compound & space group & theory & shear modulus [GPa] & Young's modulus [GPa] & Poisson ratio & density [g/cm³] & hydrostatic bulk modulus [GPa] & universal anisotropy index \\
\hline
Ba2CuWO6 (barium copper tungsten oxide) & C2/m & r2SCAN & 45.2 & 119 & 0.32 & 7.38 & 108 & 0.97 \\
Sc4CO & Imma & r2SCAN & 60.7 & 152 & 0.25 & 3.52 & 102 & 0.84 \\